DFT-PBEsol run on BaMn2As2O (space group P4/mmm) finished: shear sound speed (polycrystalline) = 2.163 km/s, ΘD (elastic) = 276.1 K
PET-OMAD-S (machine-learned potential) run on YScPt2Sb2 (space group P-4m2) finished: shear sound speed (polycrystalline) = 2.354 km/s, ΘD (elastic) = 278.8 K
MACE-MPA-0 (machine-learned potential) run on NaLiSrSiO4 (space group I-4) finished: shear sound speed (polycrystalline) = 3.480 km/s, ΘD (elastic) = 497.8 K
DFT-PBEsol run on Cd2BeSeTe2 (space group Imm2) finished: shear sound speed (polycrystalline) = 1.812 km/s, ΘD (elastic) = 200.0 K